Task: estimate the DFT (r2SCAN) result for Cd-substituted wurtzite ZnS (41.7% cation-site substitution) (cell and ions relaxed to zero stress, single Zn$_{28}$Cd$_{20}$S$_{48}$ SQS cell) (remark: not checked against measurements).
Answer: unit-cell parameter a 3.951 angstrom and lattice constant c 6.464 angstrom

Task: estimate the harmonic transition-state theory on RPBE//rev-vdW-DF2 result for CH$_{3}$CH$_{2}$I* dissociation to C$_{2}$H$_{5}$* and I* on the PhEt-covered Ru(0001) surface (1.3 PhEt/nm²) (1.59 nm² cell, PhEt: ethylbenzene) (remark: any barrier to entering the layer is left out).
Answer: base-10 logarithm of the reaction probability per incident gas molecule at 300 °C, if not blocked by the layer -5.9

Task: estimate the RPBE ΔSCF on r2SCAN+rVV10 geometries result for a C atom (in C2H4; bonded to 2 H and C, and to Rh of the surface; one of 2 alike) of the adsorbed product of the step Et* → CH2=CH2* + H* (earlier: Et is adsorbed alone) on bare Rh(111) slab (areal coverage of 1.01 per square nanometer) (remark: not checked against measurements; the product may have lower forms).
Answer: work-function-corrected C 1s BE shift (adsorbate-free surface Φ added) relative to C bonded to 3 H and C in gas-phase C$_{2}$H$_{6}$ -1.98 eV

Task: estimate the PW6B95-D3(BJ)//ωB97X-D3(BJ) result for gas-phase ligand exchange between BBr$_{2}$CH$_{2}$CH$_{3}$ and Zn(C$_{2}$H$_{5}$)$_{2}$ to form BBr(CH$_{2}$CH$_{3}$)$_{2}$ and Zn(C$_{2}$H$_{5}$)Br (remark: not checked against measurements).
Answer: singlet TS enthalpy relative to isolated reactants (T = 298 K) -5.4 kJ/mol

Task: estimate the HSE06 on r2SCAN+rVV10 geometries result for wurtzite ZnO co-doped with Li (16.7% of cation sites) and Sc (16.7% of cation sites) (zero stress, one Zn$_{32}$Li$_{8}$Sc$_{8}$O$_{48}$ SQS supercell, best unconstrained minimum-energy path found for switching 48 f.u.).
Answer: calculated E$_{gap}$ (at the transition state) 2.8 eV

Q: What does PBE0-D3(BJ)//ωB97X-D3(BJ) give for the abstraction reaction CrO$_{2}$Cl$_{2}$ + SiH$_{3}$ → CrO$_{2}$Cl + SiH$_{3}$Cl in the gas phase (remark: the same calculation in ωB97M-V missed its lab check on transition metals' reaction enthalpies)?
A: The heat of reaction ΔH at 298 K is -167.5 kJ/mol.

Task: estimate the PBEsol on HSE06 geometries result for the Hg$_{Ga}$ defect in β-gallium oxide (charge +1, spin 1, on the Ga site with 6 O at a mean 2.00 Å, about Cs symmetry, nucleus: O with 2 Ga at 1.86 to 1.97 Å and 1 Hg at 2.15 Å, 2.15 Å from the atom with the most spin, mean of 2 alike).
Answer: ¹⁷O A$_{iso}$ -16.0 MHz, ¹⁷O dipolar hyperfine coupling T (A∥ = a$_{iso}$ + 2T) -21.7 MHz, nuclear quadrupole coupling constant of ¹⁷O 6.95 MHz and integrated spin magnetization in the atom's Voronoi volume 0.270 electrons

Task: estimate the ωB97M-V/C-PCM//B3LYP-D4 result for HF/HCl-induced Si–N scission in Si(CH$_{3}$)(NH$_{2}$)$_{2}$-NHSiH$_{3}$ (a cluster mimicking SiCN) in aqueous medium (3 extra explicit H2O, [preassociated etchant] = 1 M, associative mechanism) (remark: this method missed its lab check; the change with temperature is unreliable; probably overstates the barrier, as another protonated group would leave first; ωB97M-V's Si-N barriers are far below those from measured etch rates).
Answer: base-10 logarithm of the per-bond Eyring rate in s⁻¹ at 80 °C and a pre-associated etchant concentration of 1 mol L⁻¹ 3.5

Task: estimate the r2SCAN+rVV10 result for the band of the O-H stretch of weakly hydrogen-bonded OH bonded to Si (the lower in wavenumber of 2 such; 2 modes per cell) at the reacting site before the step O-H* + SiMe3(NC4H8) → O-SiMe2(NC4H8)* + CH4 on alpha-cristobalite SiO$_{2}$ (101) surface carrying 4.9 × 10¹⁴ single silanols/cm² (1.6 nm² surface cell).
Answer: average length of the stretching bonds 0.968 angstrom, longitudinal interatomic force constant (Cartesian IFC) of the bond 47.1 eV/Å² and H-bond length d(H···O) 2.30 angstrom

Q: What does ωB97M-V//r2SCAN+rVV10 give for the ligand transfer F* + Al(C2H5)3 → C2H5* + AlF(C2H5)2, which hands C2H5 to a top Zr atom (originally bonded to 6 F) on β-ZrF4(-111) (1.80 nm² cell) (remark: r2SCAN+rVV10 missed its lab check on barriers; a higher saddle may lie on the way; a lower path may exist; a more strongly bound state lies off this path)?
A: The overall energy barrier, desorption included (largest energy rise from any state to any later state) is 1.17 eV.

Task: estimate the RPBE//rev-vdW-DF2 result for the decomposition of adsorbed SiH$_{2}$Br$_{2}$ to adsorbed SiH$_{2}$Br and adsorbed Br on silicon-terminated HfSi(210) (indexed with b < c < a) (remark: not checked against measurements).
Answer: reaction energy at infinite separation of the adsorbed species -0.60 eV

Task: estimate the r2SCAN+rVV10 result for the band of the antisymmetric Si-N stretch of NH bonded to two Si (one mode per cell) on amorphous Si3N4 with 4.3 F and 4.3 NH per nm² (1.2 nm² surface cell) (remark: not checked against measurements; one small patch, and a learned potential made the glass).
Answer: I$_{IR}$ per cell (E ⊥ surface) 0.3 km/mol

Task: estimate the r2SCAN+rVV10 result for a wurtzite GaN(0001) film sandwiched between two Nb(110) electrodes under short-circuit boundary conditions (8 cation layers, body-centred cubic Nb strained to fit the film, single domain) (remark: this method missed its lab check; an electrode reconstructed; an interface reacted; a band edge is near the Fermi level in r2SCAN+rVV10, so carriers may spill into the film; includes any change in the interface's bonding).
Answer: effective screening length of the electrodes -0.026 angstrom

Task: estimate the rev-vdW-DF2 result for the reaction Mo(Cp)* + H* → Mo* + CpH* on Si-terminated Mo5Si3(110) (remark: this method puts whole depositions too far uphill).
Answer: reaction energy at infinite separation of the adsorbed species 2.25 eV

Task: estimate the r2SCAN+rVV10 result for the reaction ZrCp(NMe2)3 → Zr(C5H5)(NMe2)2* + NMe2* (dissociative adsorption) on bare monoclinic HfO$_{2}$(-111) (1.31 nm² supercell) (remark: this method missed its lab check on barriers).
Answer: transition state energy with respect to the isolated reactants -2.07 eV and backward reaction barrier 1.37 eV

Q: What does HSE06 on r2SCAN geometries give for c-BN:Se (F-43m) with Se_N on 1.56% of N sites, 1.3×10²¹ cm⁻³ (periodic neutral impurities, r2SCAN lattice of the undoped host, spin-orbit coupling neglected) (remark: not checked against measurements)?
A: The Fermi energy measured from the bottom of the conduction band for rigid filling of the undoped host bands with as many electrons is 0.494 eV and the rigid-band density of states at the Fermi level of the undoped host at the same electron concentration is 4.2e+21 per eV per cm³.